Computed values

Within r²SCAN, NbNiB2 in Pnma is found to have a shear modulus of elasticity of 188 GPa and a modulus of elasticity in tension of 463 GPa.
double perovskite Mn₂CrSbO₆ was studied in r2SCAN+U, where its shear modulus of elasticity equals 94 GPa and its modulus of elasticity in tension equals 243 GPa.
Sc₇Ga₂Te₂ in Imm2, #44 was studied in PBEsol, where its shear modulus of elasticity equals 41 GPa and its modulus of elasticity in tension equals 104 GPa.
Sr(NO3)2 in Pa-3 was studied in r²SCAN, where its shear modulus of elasticity equals 14 GPa and its modulus of elasticity in tension equals 37 GPa. In the lab, it shows a shear modulus of 13.8 GPa (298 K, Hill average of single-crystal elastic constants) and a Young's modulus of 30.9 GPa (293 K, Hill average of single-crystal elastic constants).
majindeite (Mg₂Mo₃O₈) was studied in r2SCAN+U, where its shear modulus of elasticity equals 84 GPa and its modulus of elasticity in tension equals 219 GPa.
Within r²SCAN, Ti₆N₅ in C2/m, #12 is found to have a shear modulus of elasticity of 161 GPa and a modulus of elasticity in tension of 397 GPa.
NaInGeSe₄ in I4̄, #82 was studied in r²SCAN, where its shear modulus of elasticity equals 9 GPa and its modulus of elasticity in tension equals 24 GPa.
Within r2SCAN+rVV10, Zn₃Te₂Se in Imm2, #44 is found to have a shear modulus of elasticity of 27 GPa and a modulus of elasticity in tension of 69 GPa.
ScTa₄C₄ in C2/m, #12 was studied in r²SCAN, where its shear modulus of elasticity equals 164 GPa and its modulus of elasticity in tension equals 404 GPa.
Ba₂Si₅N₈ in Pmn2₁, #31 was studied in r2SCAN+rVV10, where its shear modulus of elasticity equals 109 GPa and its modulus of elasticity in tension equals 272 GPa.
Cs₂Zn₃S₄ in Ibam, #72 was studied in r²SCAN, where its shear modulus of elasticity equals 19 GPa and its modulus of elasticity in tension equals 47 GPa.
Within r²SCAN, Mn₂CoAl₂B₂ in Cmmm, #65 is found to have a shear modulus of elasticity of 137 GPa and a modulus of elasticity in tension of 313 GPa.
Within r²SCAN, HgCd₄S₅ in I4̄, #82 is found to have a shear modulus of elasticity of 17 GPa and a modulus of elasticity in tension of 46 GPa.
Within r2SCAN+rVV10, HfTi₄Te₁₀ in C2/m, #12 is found to have a shear modulus of elasticity of 21 GPa and a modulus of elasticity in tension of 50 GPa.
Fe2P2O7 in P21/c was studied in r2SCAN+U, where its shear modulus of elasticity equals 47 GPa and its modulus of elasticity in tension equals 125 GPa.
Within r²SCAN, Y₃MnNi₈ in R3m, #160 is found to have a shear modulus of elasticity of 53 GPa and a modulus of elasticity in tension of 140 GPa.
scheelite-type EuMoO₄ was studied in r2SCAN+U+rVV10, where its shear modulus of elasticity equals 39 GPa and its modulus of elasticity in tension equals 100 GPa.
Within r²SCAN, CuZn₃InS₅ in C222₁, #20 is found to have a shear modulus of elasticity of 32 GPa and a modulus of elasticity in tension of 85 GPa.
Within r²SCAN, Sc₃S₄ in I4/mmm, #139 is found to have a shear modulus of elasticity of 60 GPa and a modulus of elasticity in tension of 148 GPa.
Within r2SCAN+rVV10, Sb₂TeBr in R3̄m, #166 is found to have a shear modulus of elasticity of 13 GPa and a modulus of elasticity in tension of 33 GPa.
Within r²SCAN, W5Si3 in I4/mcm is found to have a shear modulus of elasticity of 137 GPa and a modulus of elasticity in tension of 354 GPa.
Mn₃(SeO₃)₄ in P1̄, #2 was studied in r2SCAN+U+rVV10, where its shear modulus of elasticity equals 16 GPa and its modulus of elasticity in tension equals 41 GPa.
Within r²SCAN, Nd₄HgS₂ in Cmcm, #63 is found to have a shear modulus of elasticity of 29 GPa and a modulus of elasticity in tension of 77 GPa.
Within r²SCAN, BaPd₂Zn₂ in I4/mmm, #139 is found to have a shear modulus of elasticity of 21 GPa and a modulus of elasticity in tension of 58 GPa.
1T-LiTiS₂ was studied in r2SCAN+rVV10, where its shear modulus of elasticity equals 50 GPa and its modulus of elasticity in tension equals 118 GPa.
La₆FeSn₂ in P6̄2m, #189 was studied in r²SCAN, where its shear modulus of elasticity equals 26 GPa and its modulus of elasticity in tension equals 66 GPa.
SrTl₇ in Fm3̄m, #225 was studied in r²SCAN, where its shear modulus of elasticity equals 10 GPa and its modulus of elasticity in tension equals 28 GPa.
Within r2SCAN+rVV10, MgCdSi₂P₄ in I4̄, #82 is found to have a shear modulus of elasticity of 40 GPa and a modulus of elasticity in tension of 103 GPa.
CaNi₄In₆ in P6̄m2, #187 was studied in r²SCAN, where its shear modulus of elasticity equals 38 GPa and its modulus of elasticity in tension equals 101 GPa.
AgIn3Sb2Se2 in P-4m2 was studied in r2SCAN+rVV10, where its shear modulus of elasticity equals 16 GPa and its modulus of elasticity in tension equals 44 GPa.
Within r2SCAN+rVV10, RbPt₂Te₃ in R3̄m, #166 is found to have a shear modulus of elasticity of 16 GPa and a modulus of elasticity in tension of 40 GPa.
Within PBEsol, Ba₈In₂Ga in P1̄, #2 is found to have a shear modulus of elasticity of 8 GPa and a modulus of elasticity in tension of 20 GPa.